When the orthorhombic W2Mo3Si3 (211) surface in Ibam is calculated with r2SCAN meta-GGA, the surface energy σ is 2.53 J/m2.

We ran r2SCAN+rVV10 on the monoclinic AgMg2InSe4 (11-1) surface in Cm and found that its surface energy σ is 0.50 J/m2.

We ran r2SCAN meta-GGA on the half-Heusler YNiBi (110) surface (nonmagnetic calculation) and found that its surface energy σ is 1.21 J/m2.

We ran r2SCAN+rVV10 on the tetragonal Hf2N (210) surface in P42/mnm and found that its surface energy σ is 2.45 J/m2.

We ran r2SCAN meta-GGA on the triclinic Y17BiIr6O36 (210) surface in P1 (remark: may be polar) and found that its surface energy σ is 1.49 J/m2.

When the monoclinic AgZnGaSe3 (010) surface in Cm is calculated with r2SCAN meta-GGA, the surface energy σ is 0.31 J/m2.

We ran GGA-PBEsol on the (10-11) surface of Ta5Si3N in P63/mcm and found that its surface energy σ is 2.48 J/m2.

We ran r2SCAN meta-GGA on the (01-17) surface of Hf5Sn2 in P-3m1 and found that its surface energy σ is 1.65 J/m2.

We ran r2SCAN+D4 on the orthorhombic ZrSe5 (010) surface in Cmcm and found that its surface energy σ is 0.11 J/m2.

When the cubic Cu7Si (100) surface in Fm-3m is calculated with r2SCAN meta-GGA, the surface energy σ is 1.67 J/m2.

We ran r2SCAN+U on the monoclinic FeAsO4 (11-2) surface (remark: perhaps lowered by a distortion) and found that its surface energy σ is 0.76 J/m2.

When the (001) surface of LiMg24Ni7O32 in P4/mmm is calculated with r2SCAN meta-GGA (remark: may be polar), the surface energy σ is 1.14 J/m2.

When the orthorhombic Y3CdN (101) surface in Imma is calculated with r2SCAN meta-GGA, the surface energy σ is 1.20 J/m2.

We ran r2SCAN meta-GGA on the cubic HoIn (111) surface in Pm-3m and found that its surface energy σ is 1.08 J/m2.

We ran r2SCAN meta-GGA on the monoclinic Cu16Cd7GeSi8Se24S8 (001) surface in Cm (remark: may be polar) and found that its surface energy σ is 0.44 J/m2.

We ran r2SCAN meta-GGA on the (331) surface of InNbO3 in Fd-3m (remark: perhaps lowered by a distortion) and found that its surface energy σ is 0.68 J/m2.

When the rhombohedral Fe3AlGe (01-12) surface in R-3m is calculated with r2SCAN meta-GGA, the surface energy σ is 1.69 J/m2.

We ran r2SCAN+rVV10 on the rhombohedral Nd2SiI2 (0001) surface in R-3m and found that its surface energy σ is 0.11 J/m2.

We ran r2SCAN meta-GGA on the orthorhombic MgPdAl (013) surface in Imma and found that its surface energy σ is 1.45 J/m2.

When the (111) surface of Pb2VO2(SeO3)2Cl in P21 is calculated with r2SCAN meta-GGA, the surface energy σ is 0.33 J/m2.

When the orthorhombic TmPt3Si2 (121) surface in Imma is calculated with r2SCAN meta-GGA, the surface energy σ is 0.95 J/m2.

We ran r2SCAN meta-GGA on the cubic Mg3TiNi2 (110) surface in Fd-3m (nonmagnetic calculation) and found that its surface energy σ is 1.60 J/m2.

We ran r2SCAN+rVV10 on the rhombohedral InGeSe3 (0001) surface in R-3 and found that its surface energy σ is 0.14 J/m2.

We ran r2SCAN+rVV10 on the orthorhombic Ca3YTe4 (201) surface in Cmmm and found that its surface energy σ is 0.49 J/m2.